Calculated properties

compound  space group  system  expt.  theory  result
BeRu2NdC  Cmcm  -  -  PBEsol  direction-averaged CLTE (PBEsol, full QHA, T = 300 K) 7.5 ×10⁻⁶ K⁻¹; proportion of the expansion from γ > 0 modes offset by γ < 0 modes at 300 K in PBEsol 0.0 %
CuI  Fm-3m  -  CuI (zincblende, F-43m): band gap 3.1 eV  HSE06  theoretical smallest direct gap 3.11 eV
Na2Sb2B2O7  P-3m1  -  -  r²SCAN+rVV10  magnetization M 0.00 μ_B/atom
Sr6Si2NH  R-3  -  -  r2SCAN  electron band mass 0.34 mₑ
MgB2O4  I-4  -  -  r2SCAN  theoretical bandgap 7.47 eV
Sr8Al12O21Te2  Cm  -  -  r²SCAN with independent particles and HSE06's gap, where absorption reaches 1 per μm  E(α = 1 μm⁻¹) 3.58 eV
NaTaSi2O7·3H2O  P1  spin-restricted  -  r2SCAN  crystallographic density D_x 3.67 g/cc; cohesive energy 5.11 eV atom⁻¹
ScRh3B2  P-62m  -  -  r2SCAN  atomic volume 12.5 Å^3/atom